Simulation summary

InGaZnO4 (amorphous), Zn atom (bonded to 5 O; 2.47 Å from the defect) at an O vacancy (charge +2; the missing O was bonded to 1 In, 1 Ga and 2 Zn; nearest metals Zn at 1.9 Å, Ga at 2.4 Å, Zn at 2.5 Å, In at 2.6 Å and Ga at 3.4 Å) by r2SCAN (remark: such values missed their lab check; a learned potential made the glass; includes a lasting rearrangement of the glass) → electric quadrupole interaction constant C_Q(⁶⁷Zn) 11.0 MHz, ηQ 0.73